First-principles data

hexagonal B2NP (P-6m2) was studied in LDA (VWN), where its calculated band gap E_g equals 0.00 eV.